DFT results

[DFT-r2SCAN] Sc₂TlIO₈ in #65: atomic volume = 12.4 Å^3/atom
[DFT-r2SCAN] InCs₂F₆ in #186: atomic volume = 20.1 Å^3/atom
[DFT-r2SCAN] SnGaAu₃ in #11: atomic volume = 20.3 Å^3/atom
[DFT-r2SCAN] CuRh₉Mo₂ in #123: atomic volume = 13.8 Å^3/atom
[DFT-r2SCAN] Pd₁₂Fe₃Mn in #123: atomic volume = 14.5 Å^3/atom
[DFT-r2SCAN] Al₈PdTi₂ in #123: atomic volume = 16.0 Å^3/atom
[r2SCAN+rVV10] RbPbMgCl6 in P-31c: atomic volume = 31.0 Å^3/atom
[DFT-r2SCAN] Al₂ZnAgSr in #44: atomic volume = 21.5 Å^3/atom
[r2SCAN+rVV10] ordered Rb₀.₂₅K₀.₅Na₀.₂₅Br in #63: atomic volume = 35.6 Å^3/atom
[DFT-r2SCAN] RhCoMnSb in #216: atomic volume = 14.7 Å^3/atom
[DFT-r2SCAN] Li2Pd3Ge in P-3m1: atomic volume = 13.4 Å^3/atom
[r2SCAN+U+rVV10] Fe₂HgCl₈ in #12: atomic volume = 26.7 Å^3/atom